- H interstitial near SiO2 on polar-face 4H-SiC, 1.2 Å into the amorphous SiO2 from interface 1, the Si face, (0001), of 4H-SiC against SiO2, bonded to 1 C at charge +2, bonded to 1 Si at charge -1: HISS (remark: one site in one model; includes a wider rearrangement of the stack; the same calculation in HSE06 missed its lab check) +2/+1 trap level above the valence band edge of 4H-SiC 0.01 eV, 0/-1 trap level above the valence band edge of 4H-SiC 3.24 eV